| Formula | System | Functional | Remark | Result |
|---|---|---|---|---|
| an O vacancy near the interface of amorphous Y2O3 on amorphous SiO2 | 4.3 Å into the amorphous SiO2 from interface 1, at a site bonded to 2 Si, Fermi level at the VBM of amorphous Y2O3, against O2 molecules | r2SCAN | one site in one model; not checked against measurements | ΔEf, charge state +1 5.69 eV; ΔEf, charge state 0 5.63 eV |
| AlCl2 on the (111) surface of rhodium precovered with 9.9 AlCl species per nm² | A = 1.01 nm² | optB88-vdW//rev-vdW-DF2 | the same calculation in rev-vdW-DF2 missed its lab check on clean surfaces; an adsorbed state may be short-lived | formation energy w.r.t. Al(s) + HCl(g) + H2(g) -2.83 eV |
| interstitial oxygen close to the interface of o-Hf0.5Zr0.5O2(100) with amorphous SiO2 | 0.4 Å into the orthorhombic Hf0.5Zr0.5O2 from interface 1, bonded to 1 Hf + 2 O at charge +2, bonded to 1 Hf + 1 Si + 1 Zr at charge -2, Fermi level at the VBM of orthorhombic Hf0.5Zr0.5O2, against O2 molecules | HISS | one site in one model; not checked against measurements | ΔEf, charge state +2 -2.62 eV |
| CN adsorbed on Ir(111) with an N precoverage of 5.8 nm⁻² | A = 1.03 nm² | RPBE//rev-vdW-DF2 | the same calculation in rev-vdW-DF2 missed its lab check on clean surfaces | formation energy referenced to gas-phase CH4, NH3 and H2 3.14 eV; adsorption energy relative to that on the clean surface (positive = destabilized) 0.21 eV |
| C on Si's site near the interface of nitrided SiO2 on the polar faces of 4H-SiC | 1.1 Å into the 4H-SiC from interface 2, the C face, (000-1), of 4H-SiC against nitrided SiO2, at a site bonded to 2 C + 2 N, Fermi level at the VBM of 4H-SiC, against graphite and Si | r2SCAN | one site in one model; includes a wider rearrangement of the stack; not checked against measurements | ΔEf, charge state 0 5.10 eV |
| extra O atom at an interstitial site near the amorphous Al2O3/amorphous InGaZn4O7 interface | 4.4 Å into the amorphous Al2O3 from interface 1, bonded to 3 Al at charge +2, bonded to 4 Al at charge -2, Fermi level at the VBM of amorphous InGaZn4O7, against O2 molecules | HISS | one site in one model; the defect moves or rebonds away from this site; its depth differs with its charge; not checked against measurements | ΔEf, charge state +1 -0.45 eV |
| atomic H adsorbed on Si-terminated C54-TiSi2(111) precovered with 5.9 I per nm² | A = 1.36 nm² | r²SCAN+rVV10//rev-vdW-DF2 | the same calculation in rev-vdW-DF2 missed its lab check on clean surfaces; the surface itself rearranges; the layer has a lower arrangement that the search missed | formation energy with H2(g) as the reference state -0.18 eV; adsorption energy relative to that on the clean surface (positive = destabilized) 0.13 eV |
| interstitial oxygen in amorphous indium gallium oxide (In:Ga = 2:1) | at a site where it rests at charge 0 as a peroxide ion, with O bonded to Ga at 2.14 Å, In at 2.24 Å, In at 2.44 Å, and O bonded to Ga at 2.05 Å, In at 2.23 Å, In at 2.40 Å, In at 2.63 Å, Fermi level at the conduction band minimum, against ½O2 | HISS | a learned potential made the glass; not checked against measurements, and a related check on crystals missed; a single hole may be bound too weakly; one site in one model; a lower form of another sort isn't counted | ΔEf (charge -1) -0.37 eV |
| O_i in a-In2O3 | where, in charge state 0, a peroxide bond joins an O with 2.12 and 2.20 Å bonds to In and an O with 2.17 and 2.21 Å bonds to In, EF at the conduction band bottom, referenced to half the energy of O2 | HISS | a learned potential made the glass; not checked against measurements, and a related check on crystals missed; a single hole may be bound too weakly; one site in one model; includes a lasting rearrangement of the glass | ΔEf (charge -1) 0.62 eV |
| Sn-on-In substitutional defect near the amorphous HfO2/amorphous In3GaZn2O8 heterointerface | 0.9 Å into the amorphous In3GaZn2O8 from interface 2, at a site bonded to 6 O, Fermi level at the VBM of amorphous In3GaZn2O8, against grey Sn and tetragonal In | HSE06 | one site in one model; a hybrid's energy for a metal is a doubtful reference; not checked against measurements | ΔEf, charge state +1 -2.10 eV |
| Mo(NH3)I2 adsorbed on Mo/N-terminated β-Mo2N(001) | - | optB88-vdW//rev-vdW-DF2 | the same calculation in rev-vdW-DF2 missed its lab check; some starts fell apart, so it may be short-lived | formation energy (reference phases: Mo(s), HI(g), NH3(g), H2(g)) -4.45 eV |
| NH2 on the Si/Ti-terminated (0001) surface of Ti5Si3 | - | r²SCAN+rVV10//rev-vdW-DF2 | the same calculation in rev-vdW-DF2 missed its lab check; run without spin, with rev-vdW-DF2's change with spin added; the program warned about an electronic state | energy of formation from NH3(g) and H2(g) -1.66 eV |